Simulation summary

compound  functional  remark  forward barrier Ea,fwd, referenced to the adsorbed reactant [eV]
reaction cyclo[CCHCHCHCHCHCHCH]* → CHCHCHCHCHCCHCH* on Al/Cu-terminated η2-CuAl(001) (axes b < c < a)  r2SCAN+rVV10//rev-vdW-DF2  the same calculation in rev-vdW-DF2 missed its lab check  1.20